Computed values

RPBE//rev-vdW-DF2 run on the reaction Co(CO)3(NO)* → Co(CO)2(NO)* + CO* on Co/Si-terminated CoSi(100) precovered with 3.4 CO per nm², 1.17 nm² cell (remark: no saddle, as the path falls straight to the products; further bonds break past the saddle) finished: apparent barrier along the proposed path, referenced to the gas-phase reactant = 0.17 eV
r2SCAN+rVV10//rev-vdW-DF2 run on the reaction NbI5* → NbI4* + I* on Si-terminated NbSi2(10-12) precovered with 7.8 Cl per nm², 1.53 nm² cell (remark: the same calculation in rev-vdW-DF2 missed its lab check on clean surfaces' barriers; the layer has a lower arrangement that the search missed; the surface itself rearranges; counts from the reactant's rearranged layer; the top may be too high, as its layer is in a higher form than the reactant's; any barrier to entering the layer is left out; no saddle, as the path falls straight to the products; the top lies below the separated reactants or products) finished: apparent barrier along the proposed path, referenced to the gas-phase reactant = -0.72 eV
RPBE//rev-vdW-DF2 run on reaction Mo((CH3)3CN)2(N(CH3)2)2* → Mo((CH3)3CN)2(N(CH3)2)* + N(CH3)2* on Si-terminated Mo5Si3(110) (remark: the barrier may be far too high, as the top wasn't joined to the reactant; no saddle, as the path falls straight to the products) finished: apparent barrier along the proposed path, referenced to the gas-phase reactant = 1.01 eV
RPBE//rev-vdW-DF2 run on Al(CH3)2Cl(ads) → Al(CH3)Cl(ads) + CH3(ads) on the Al-terminated (110) surface of Al3Ti at a CH3CH(CH3)O precoverage of 3.6 nm⁻², lateral cell area: 1.4 nm² (remark: the layer rearranges into a higher form than its reference, and a lower one may exist; no saddle, and the path may rise further) finished: apparent barrier along the proposed path, referenced to the gas-phase reactant = 1.59 eV